monoclinic Sn2Cd2As3Sb (space group C2, No. 5) was studied in HSE06, where its calculated E_LUMO − E_HOMO equals 0.144 eV. A neutral vacancy on the Rb sublattice in tetragonal CuRbCl3 (space group I4/mmm, No. 139) (simulation box of 40 atoms) was studied in r2SCAN, where its calculated E_LUMO − E_HOMO equals 0.000 eV. monoclinic Ru2Si(001) surface (space group C2/m, No. 12) (21.7 Å thin film) was studied in HSE12s, where its average DOS within approximately ±0.2 eV of the Fermi level equals 0.426 states/eV per atom. Within r2SCAN, fergusonite NbGdO4(110) surface (4.8 Å thin film) is found to have a magnetic moment of 1.17 μ_B/atom.